Computed values

Compound; Space group; Functional; Electronic band gap used (HSE06 hybrid functional, spin-orbit effects included) [eV]
Bi2AlSe4Br; C2/m; r²SCAN's bands fitted to HSE06's (with spin-orbit coupling); 1.56